Calculated properties

With r2SCAN+rVV10, we obtain for C14H15Br2NO (space group P-1) an electron occupation of the 2p subshell per nitrogen atom of 3.4, an occupied N 2p band centre relative to the VBM of -4.82 eV, an electron occupation of the 4p subshell per bromine atom of 5.0 and an occupied Br 4p band centre relative to the VBM of -2.51 eV.
Calculations on tetragonal Rb₂MnBrCl₅ (space group I4mm) with r2SCAN+U+rVV10 yield an electron occupation of the 3p subshell per chlorine atom of 5.5 and an occupied Cl 3p band centre relative to the VBM of -1.82 eV.